formula	space group	case	functional	remark	result
ordered Hf0.5Zr0.5O2	Pc	Cr incorporated on the Hf sublattice (CrHf), polar orthorhombic phase, Hf and Zr in alternate (001) planes, charge -1, spin 3/2, about C1 symmetry, nucleus: Cr with 6 O at 1.94 to 2.21 Å, part of the defect and with the most spin	HSE06	-	net spin on the atom (in its Voronoi cell) 2.893 electrons; net s spin on the atom (in its PAW sphere) 0.024 electrons; net p spin on the atom (in its PAW sphere) 0.025 electrons; net d spin on the atom (in its PAW sphere) 2.843 electrons
molybdenum disilicide	I4/mmm	0.2 at.% excess Mo	r²SCAN + transition-state theory with r²SCAN vibrations	this method missed its lab check on diffusion in compounds; may not be converged with the cell's size; a lower path may exist	Arrhenius activation energy at 300 °C of the net-transport (not tracer) diffusivity of Si (along c) 2.25 eV; log10 of the net-transport (not tracer) diffusivity of Si in cm²/s at 100 °C (along c) -32.3; log10 of the net-transport (not tracer) diffusivity of Si in cm²/s at 300 °C (along c) -21.7; log10 of the net-transport (not tracer) diffusivity of Si in cm²/s at 400 °C (along c) -18.8; prefactor of the net-transport (not tracer) diffusivity of Si (along c) 0.01 cm²/s; activation volume of the net-transport (not tracer) diffusivity of Si (along c) 0.86 atomic volumes
a single Ge adatom on Mo(211)	-	-	transition-state theory on PBEsol with r²SCAN+rVV10's prefactor	the same calculation in r2SCAN+rVV10 missed its lab check on barriers	rate per path of hopping in the easiest direction (25 °C) 34000 s⁻¹; rate per path of hopping in the easiest direction (100 °C) 1.3e+06 s⁻¹; rate per path of hopping in the easiest direction (250 °C) 8.4e+07 s⁻¹; rate per path of hopping in the easiest direction (400 °C) 8.4e+08 s⁻¹
the gas-phase protolysis Mo(OH)3F3 + H2O → Mo(OH)4F2 + HF	-	-	transition-state theory with Eckart tunneling on CCSD(T)//ωB97X-D3(BJ)	the same calculation in ωB97M-V missed its lab check on rates; its basis overbinds saddles with such heavy atoms, so the barrier is probably too low	log10 of the rate constant in cm³ molecule⁻¹ s⁻¹ (100 °C, high-pressure limit) -19.7; log10 of the rate constant in cm³ molecule⁻¹ s⁻¹ (200 °C, high-pressure limit) -18.5; log10 of the rate constant in cm³ molecule⁻¹ s⁻¹ (300 °C, high-pressure limit) -17.7; log10 of the rate constant in cm³ molecule⁻¹ s⁻¹ (400 °C, high-pressure limit) -17.2
Ca-Hf co-doped wurtzite GaN with 8.33% Ca and 8.33% Hf on the cation sites	-	(0001) film at +2% biaxial strain, one quasi-random Ga40Ca4Hf4N48 cell, lowest unconstrained path found for polarization reversal in 48 formula units	LDA	not checked against measurements	switching barrier 82.3 meV per formula unit
bare (110)-oriented tungsten surface	-	P atom (in C4H10O2P; bonded to 2 O and C, and to W of the surface) of reacted BuPO3H2 (split into C4H10O2P (on W) and OH (on W)), coverage 0.67 per nm²	PBEsol ΔSCF on r²SCAN+rVV10 geometries	its lab check passed, but had no case like this; other products may be lower	core-level P 2p3/2 binding energy (from the Fermi level, calibrated to one measured line) 131.74 eV
CoCp2 adsorbed on Co/Si-terminated CoSi(100) precovered with 6.4 Cl per nm²	-	1.56 nm² cell	rev-vdW-DF2	this method missed its lab check on clean surfaces; includes a transfer of charge that depends on the cell, and is probably overstated	adsorption energy (negative if bound) -2.21 eV
reaction Ni(CH2CHCH2)Cp(g) + 7/2 AlH3(N(CH3)3)(g) → NiAl3(s) + 1/2 AlCp(g) + 1/2 CpH(g) + 7/2 N(CH3)3(g) + C2H4(g) + 7/2 H2(g) + CH4(g)	-	-	RPBE//rev-vdW-DF2	this method missed its lab check, putting depositions too far uphill	electronic reaction energy -3.65 eV; reaction free energy with each gas at 1 bar (200 °C) -6.90 eV; reaction free energy with each gas at 1 bar (300 °C) -7.57 eV; reaction free energy with each gas at 1 bar (400 °C) -8.25 eV
V_Al near the interfaces of SiO2 on polar-terminated Al0.25Ga0.75N	-	5.8 Å into the Al0.25Ga0.75N from interface 1, the metal face, (0001), of Al0.25Ga0.75N against SiO2, at a site bonded to 4 N	HSE06	one site in one model; this method missed its lab check	transition level above valence band of Al0.25Ga0.75N (0/-1) 1.53 eV; transition level below conduction band of Al0.25Ga0.75N (0/-1) 2.18 eV; transition level above valence band of amorphous SiO2 (0/-1) 2.43 eV; transition level below conduction band of amorphous SiO2 (0/-1) 5.04 eV
second intermediate in the aqueous cleavage of the Si-Si bond of Si(OH)F-Si on an edge of a ten-atom cage cut from silicon and capped with H, as on a (100) face (a cluster model of silicon) by OH⁻ with N(CH3)4⁺	-	3 further explicit waters, etchant at 1 mol/L, its parts already together, associative path; at this point: with the bond broken and a new group on the center	B3LYP-D4/C-PCM	-	Si-Si distance (bond to the leaving group) 4.299 Å
a-In-Zn-O (cation ratio In:Zn = 1:5)	-	In atom (bonded to 4 O; to 5 O without the defect; 2.40 Å from the defect) at an O vacancy holding one H (charge +1; as H on metal; the missing O was bonded to 2 In and 2 Zn; nearest metals Zn at 1.9 Å, In at 2.2 Å, In at 2.4 Å, Zn at 2.7 Å and Zn at 3.6 Å)	r2SCAN	such values missed their lab check, which had only other elements; a learned potential made the glass	quadrupole coupling C_Q of ¹¹⁵In -252 MHz; field-gradient asymmetry η 0.43
orthorhombic PZO	-	vanadium incorporated on the Pb sublattice, on the 4h site with 8 O neighbours at a mean 2.73 Å	HSE06	a further charge may be stable; this method missed its lab check	highest stable charge 3 e; lowest stable charge -2 e
antimony(III) telluride	-	primary Te recoil, tetradymite structure, bonded to 6 Sb, 140-atom cell at 0 K, at r2SCAN+rVV10's lattice, kicked along [0.07 -1 0.93 0.13], 47° from pointing at a bonded neighbour, on a line that passes 1.9 Å from the Te atom 4.0 Å ahead, one trajectory after a recoil of 13.1 eV	r²SCAN molecular dynamics	-	kinetic energy of the struck atom (at 7.73 fs) 12.85 eV; kinetic energy of the struck atom (at 10.28 fs) 12.66 eV; kinetic energy of the struck atom (at 15.45 fs) 12.10 eV; kinetic energy of the struck atom (at 23.46 fs) 10.86 eV; kinetic energy of the struck atom (at 35.01 fs) 8.70 eV; kinetic energy of the struck atom (at 51.55 fs) 6.35 eV
Pt(CH2CHCH2)2 adsorbed on Si-terminated PtSi(011) (axes b < a < c) precovered with 3.8 CH2CHCH2 per nm²	-	1.58 nm² cell	rev-vdW-DF2	the layer rearranges into a higher form than its reference, and a lower one may exist	shortest bond from adsorbate Pt to surface Si 2.42 Å; shortest bond from adsorbate Pt to surface Pt 2.87 Å; shortest bond from adsorbate C to surface Si 1.90 Å; longest Pt-C bond length within the adsorbate 2.37 Å; longest C-C bond length within the adsorbate 1.50 Å
gallium antimonide	F-43m	iron on the gallium sublattice at the Ga-core 30° Shockley partial dislocation, Burgers vector 1/6⟨112⟩, line along ⟨110⟩, glide plane (111), core structure: glide set, with its core atoms paired along the line, one defect per 17.3 Å of line	r2SCAN	this method missed its lab check in Si; includes the potential of a charged line, which depends on the cell	binding energy to the dislocation (positive if they attract, charge -1) 0.14 eV
a regular Si-Si bond with added 2 H near the interface of Si4O5N2 on Si(001)	-	0.1 Å into the amorphous Si4O5N2 from interface 2	TASK	one site in one model; shallow levels aren't counted	stable charge across the gap of Si 0.00 e